Calculated properties

MgCdZn4O6 (Cm), (010) surface, 15.1 Å film
functional: DFT-PBE
specific surface energy: 0.84 J m⁻²

PdNiSi (P-62m), (10-10) surface, 16.0 Å film
functional: DFT-r2SCAN
remark: doubtful: it includes the strain energy of another functional's geometry
specific surface energy: 1.87 J m⁻²

N2OSiTi(0 1 0) surface (Cc), 8.7 Å slab
functional: DFT-r2SCAN
remark: doubtful: it includes the strain energy of another functional's geometry
specific surface energy: 1.66 J m⁻²

BaS3Se(0 0 1) surface (P2_1/m), 20.4 Å slab
functional: r2SCAN+D3(BJ)
remark: doubtful: it includes the strain energy of another functional's geometry
specific surface energy: 0.30 J m⁻²

Au2Sr(11-20) surface (P6/mmm), 9.6 Å slab
functional: WC
remark: doubtful: it includes the strain energy of another functional's geometry
specific surface energy: 1.04 J m⁻²

CMo2NTa2(1 0 0) surface (I-4m2), 4.3 Å slab
functional: SevenNet-l3i5 (machine-learned potential)
specific surface energy: 1.74 J m⁻²

β-trisilicon tetranitride(0001) surface (P6_3/m), 7.3 Å slab
functional: PBEsol+D3(BJ)
remark: doubtful: it includes the strain energy of another functional's geometry
specific surface energy: 3.26 J m⁻²
observed: Si3N4 (phase not stated): mean surface energy 1.8 J/m² (powder, clean, not oxidised)

chalcopyrite AgInSe2 (I-42d), (110) surface, 8.8 Å film
functional: DFT-r2SCAN
specific surface energy: 0.35 J m⁻²

osmium diselenide(0 0 1) surface (Pa-3), 11.9 Å slab
functional: PW91
remark: doubtful: it includes the strain energy of another functional's geometry
specific surface energy: 1.15 J m⁻²

WPt (Pmma), (001) surface, 10.0 Å film
functional: DFT-PBE
specific surface energy: 2.21 J m⁻²

AgAu(11-20) surface (R-3m), 5.9 Å slab
functional: DFT-PBE
specific surface energy: 0.91 J m⁻²

2H-gallium(III) antimonide(10-10) surface, 14.9 Å slab
functional: WC
remark: doubtful: it includes the strain energy of another functional's geometry
specific surface energy: 0.47 J m⁻²

hexagonal close-packed zinc metal(0001) surface, 11.6 Å slab
functional: revPBE
remark: doubtful: it includes the strain energy of another functional's geometry
specific surface energy: 0.13 J m⁻²
observed: surface energy 0.4 J/m² (single crystal, (0001) face, 298 K, approximate value, cleavage)

GaPtSrZn(11-20) surface (R3m), 4.4 Å slab
functional: PET-OMat-S (machine-learned potential)
specific surface energy: 0.69 J m⁻²

ordered MnSe0.5Te0.5(11-20) surface (R3m), 6.3 Å slab
functional: DFT-PBEsol
remark: not the ground state
specific surface energy: 0.39 J m⁻²

wurtzite AlP (P63mc), (10-10) surface, 13.4 Å film
functional: DFT-r2SCAN
specific surface energy: 0.92 J m⁻²

ordered Hf0.5Zr0.5C(10-10) surface (R-3m), 3.8 Å slab
functional: MACE-MPA-0 (machine-learned potential)
specific surface energy: 2.85 J m⁻²

CrPtTe2(10-10) surface (P-3m1), 10.9 Å slab
functional: PET-OMat-S (machine-learned potential)
remark: doubtful: the cells may differ in a second way, such as a distortion that only some of them made, so their differences needn't come from the stated change
specific surface energy: 0.27 J m⁻²

aluminium antimonide(1 1 0) surface (F-43m), 10.9 Å slab
functional: LAK
remark: doubtful: it includes the strain energy of another functional's geometry
specific surface energy: 0.68 J m⁻²

alpha-elemental chromium(0 0 1) surface, 4.2 Å slab
functional: DFT-PBEsol
remark: doubtful
specific surface energy: 3.80 J m⁻²
observed: Cr (Im-3m): mean surface energy 2.3 J/m² (solid at melting point)

As3GaIn2(1 0 0) surface (I-4m2), 8.4 Å slab
functional: DFT-PBEsol
specific surface energy: 0.57 J m⁻²

Al4Ba(1 0 0) surface (I4/mmm), 11.4 Å slab
functional: DFT-PBE
specific surface energy: 0.77 J m⁻²

CHf2N(10-10) surface (P-3m1), 5.4 Å slab
functional: DFT-r2SCAN
remark: doubtful: it includes the strain energy of another functional's geometry
specific surface energy: 2.66 J m⁻²

α-BiLi(1 1 0) surface, 14.2 Å slab
functional: DFT (LDA)
remark: doubtful: it includes the strain energy of another functional's geometry
specific surface energy: 0.53 J m⁻²